Calculated properties

According to HSE12s, Co8Fe3Ni2Ru3 [Fmm2] has a magnetic moment per atom of 2.01 Bohr magnetons per atom. According to r²SCAN, the CoFe3Ni (110) surface [P4mm] (3.5 Å film) has a calculated energy gap of 0.00 eV. According to GGA-PBEsol, Ni12PtSb3 [P4/mmm] has an incompressibility of 204 GPa. At the r²SCAN level, Ge2Si5Sn [I-42m] shows a cell length a of 5.639 Å and a unit-cell parameter c of 11.24 Å. At the HSE level, As2Ge2Te5 [P-3m1] shows a calculated widest DOS gap near the Fermi level E_F of 0.534 eV and a calculated energy gap between occupied and unoccupied states of 0.534 eV. At the HSE03 level, a freestanding sheet of GaInS2 [Cm] (2 layers) (remark: doubtful) shows an ionization potential of 5.81 eV. At the r2SCAN+rVV10 level, a neutral Ir monovacancy (next to 8 Ir and 4 Pt) in FeIr6Pt [P4/mmm] (32-atom cell, from the pure elements) shows a formation enthalpy of 1.15 eV. At the DFT-LDA level, the AgSScSe2Sr (110) surface [Cmcm] (11.5 Å film) (remark: doubtful: it includes the strain energy of another functional's geometry) shows a γ_surf of 0.76 J m⁻². At the HSE level, the (100) face of indium orthotantalate (InTaO4) [Cmmm] (16.9 Å film) shows a calculated energy gap of 1.98 eV. At the vdW-DF level, a Sb-on-Mo substitution in MoS3TaTe [P2/m] (1 in 4) (remark: doubtful: it includes the strain energy of another functional's geometry) shows a substitution energy of 3.47 eV. According to HSE, Sb6ScY5 [C2/m] has a DOS within ~0.4 eV of E_F of 0.096 states/eV per atom. According to HSE, the AlGa2N2P (100) surface [Imm2] (10.2 Å film) has a calculated direct band gap of 2.725 eV. At the HSE level, the Cs4O4Ru (100) surface [I4/m] (8.5 Å film) (remark: not the ground state) shows a calculated energy gap of 1.50 eV. According to GGA-PBEsol, a Pb-on-Mo substitution in Mo2Ta [I4/mmm] (1 in 18) has a DOS within ~0.4 eV of E_F of 0.590 states/eV per atom. At the GGA-PBEsol level, Co3TaTi4 [P4/mmm] shows a cell volume per atom of 13.7 Å³/atom. At the HSE level, alpha-niobium(IV) oxide shows a calculated widest DOS gap near the Fermi level E_F of 1.534 eV and a calculated energy gap between occupied and unoccupied states of 1.534 eV. Experimentally, it has a band gap of 0.88 eV.